Calculated properties

According to PBE, Ni$_2$Co$_2$GeSi$_3$ (Pm) has an average nearest-neighbor distance at the 10-coordinate Co site of 2.503 Å.

At the PBE level, PdCoSi$_2$ (P2$_1$/m) shows an average nearest-neighbor distance at the 10-coordinate Co site of 2.533 Å.